At the r²SCAN level, ErCoSn (Pnma) shows an AFM transition temperature TN with 4f local moments omitted of 219 K and a θCW without 4f moments of -96 K.

According to r²SCAN, DyMn4Al8 (I4/mmm) (remark: With all its spins parallel, the crystal lies 23 meV per spin above this order in r2SCAN, which is far less than in the model. So its spins don't follow the model, and none of these values can be relied on) has an AFM transition temperature TN with 4f local moments omitted of 709 K and a lowest spin-wave speed c_min of 53 km/s.

According to r²SCAN, NdCoSi (P4/nmm) (remark: The state that began with all its spins parallel has moments of quite other sizes, and lies 10 meV per spin above this order in r2SCAN, which is far less than in the model. So its spins don't follow the model, and none of these values can be relied on) has an AFM transition temperature TN with 4f local moments omitted of 52 K, a MFA critical temperature neglecting the 4f magnetic moments of 81 K, a θCW without 4f moments of -106 K, a magnon bandwidth W of 428 meV, a speed of the fastest magnons of 110 km/s and a lowest spin-wave speed c_min of 55 km/s.